Calculated properties

| Formula | Symmetry | Case | Theory | Remark | CBM effective mass [m₀] |
|---|---|---|---|---|---|
| pyrite-type zinc diselenide | Pa-3 | -3% uniaxial deformation along [110] | DFT (PBEsol) | doubtful: the k-points may have missed a band edge, or a crossing of bands | 0.41 |
| AlCu2O4Sc | C2/m | -1% uniaxial deformation along [010] | DFT (r2SCAN) | - | 0.69 |
| Al2N7Sc5 | R-3m | - | DFT (PBE) | doubtful: the gap is so narrow that the bands may be inverted | 0.30 |
| ordered MoS0.25Se1.75 | Pm | +2.4% uniaxial deformation along [100] | PBE+D3(BJ) | doubtful | 0.60 |
| GaIn2N4Y | I-4 | - | DFT (PBEsol) | - | 0.22 |
| Ge2Se3Sn2Te | Pm | +0.8% uniaxial deformation along [010] | rev-vdW-DF2 | - | 0.20 |
| Ag2La2O10Si3 | I4/mmm | - | DFT (PBEsol) | - | 0.62 |
| C5GeSi5Sn | R3 | (0001) plane strained biaxially by -2% | DFT (PBEsol) | doubtful | 0.38 |